| formula | symmetry | case | theory | remark | result | lab value |
|---|---|---|---|---|---|---|
| tetragonal STO | - | - | LDA | - | bulk modulus 198 GPa | SrTiO3 (perovskite, cubic, Pm-3m): bulk modulus 174.1 GPa (298 K, adiabatic, from single-crystal elastic constants, ultrasonic pulse) |
| MoWSi₄ | P4/nmm, #129 | - | PET-MAD-S 1.6 (machine-learned potential) | - | volume per atom 13 Å³ per atom | - |
| Cs₂PtC₂ | P3̄m1, #164 | gold replacing platinum (Au_Pt), 1 out of 6 | PBEsol | doubtful: the moment doesn't fit the electron count, so bands are partly filled on this k-mesh | total magnetic moment per cell 0.777 μB; highest spin moment of any atom 0.033 μB | - |
| HfSn₂SiO₈ | Cmm2, #35 | neutral oxygen-site vacancy (V_O) (site 1 of 4), 24-site supercell | HSE06@PBE | - | calculated largest gap near E_F 2.493 eV; calculated ε(lowest unoccupied) − ε(highest occupied) 2.493 eV | - |
| NiCu | P6̄m2, #187 | platinum replacing nickel (Pt_Ni), 1 out of 18 | PBE | doubtful | N(E) within ~0.4 eV of E_F 0.954 states/eV per atom; spin polarization around the Fermi energy -9.93 % | - |
| orthorhombic tridymite (silicon dioxide) | C222₁, #20 | neutral oxygen-site vacancy (V_O) (site 1 of 3), 36-site supercell | PBEsol | - | average outward displacement of the defect's nearest neighbors -0.313 Å; maximum host-atom displacement Δr_max 0.854 Å | - |
| SrCa | P4/mmm, #123 | (110) face, 11.5 Å slab | PBEsol | - | E_vac − E_F 1.2 eV | - |
| Si4SnGe3 | Pm-3m | - | PBEsol | - | volume per atom 19 Å³ per atom | - |
| SrZnPF | P4/nmm, #129 | (100) face, 6.1 Å slab | vdW-DF2 | doubtful: it includes the strain energy of another functional's geometry | surface energy σ 0.9 J/m² | - |
| schafarzikite-type zinc antimonite | - | copper replacing zinc (Cu_Zn), 1 out of 4 | r2SCAN+rVV10 | - | total magnetic moment per cell 1 μB; highest spin moment of any atom 0.697 μB | - |
| CdSnCl₄ | - | atomically thin sheet | PBEsol | - | IP 6.9 eV | - |
| MoWGe₂Si₂ | I4₁md, #109 | - | r2SCAN+SOC | - | calculated band-gap energy 0.0 eV | - |
| TaS2 | R-3m | - | vdW-DF-C09 | - | N(E) within ~0.4 eV of E_F 0.442 states/eV per atom | - |
| In₂SbBi | P4mm, #99 | - | PBE+D3(BJ) | - | volume per atom 28 Å³ per atom | - |
| cadmium selenide | - | film, in (101̄0) orientation,, t ≈ 11 Å, outermost Se atoms replaced with S | PBEsol | - | average nearest-neighbor distance ⟨d_NN⟩ 2.533 Å; thickness between the outermost atoms 8.799 Å; d_NN between a substituted site and the rest of the film 2.413 Å | - |
| B2 MgLi | - | - | PBEsol | - | N(E) within ~0.2 eV of E_F 0.412 states/eV per atom; ⟨v_F⟩ 9.208 10⁵ m/s | - |
| WRuO₄ | Cmmm, #65 | (010) face, 3.4 Å slab | PBEsol | - | surface energy σ 0.9 J/m² | - |
| WC | P63/mmc | (10-10) surface, 10.1 Å film | MACE-MPA-0 (machine-learned potential) | - | surface energy σ 3.2 J/m² | WC (P-6m2): mean surface energy 2.8 J/m² |
| Sb₂SeTe₂ | - | neutral antimony-site vacancy (V_Sb) (next to 6 Te) in a sheet, 35-site supercell | PBEsol | - | thickness between the outermost atoms 7.185 Å; average outward displacement of the defect's nearest neighbors -0.163 Å; maximum host-atom displacement Δr_max 0.231 Å | - |
| SiC | P3m1 | P substituting for C (site 4 of 5), 1 in 20 | r2SCAN | - | calculated largest gap near E_F 1.194 eV; calculated ε(lowest unoccupied) − ε(highest occupied) 0.000 eV | undoped SiC (6H, P63mc): band gap 3.02 eV |
| Li₂Na₅AgO₄ | C2/m, #12 | - | PBE | - | crystallographic density D_x 2.809 g/cc; average nearest-neighbor distance ⟨d_NN⟩ 2.145 Å; a-axis length 11.70 Å; unit cell dimension b 5.833 Å; unit-cell edge length c 5.619 Å; cell angle beta (conventional cell) 112.0 degrees | - |
| HfTi₄N₅ | C2/m, #12 | neutral nitrogen-site vacancy (V_N) (next to 6 Ti), 30-site supercell | rev-vdW-DF2 | - | N(E) within ~0.4 eV of E_F 0.437 states/eV per atom | - |
| PtPd | C2/m, #12 | (100) face, 9.1 Å slab | PET-OMAD-S (machine-learned potential) | - | surface energy σ 1.6 J/m² | - |
| CoNiB2 | Amm2 | - | PET-OMat-S (machine-learned potential) | - | volume per atom 8 Å³ per atom | - |